We ran HSE06+D3(BJ) on In2AlGaSe6 [No. 160] and found that its computed direct band gap is 1.459 eV.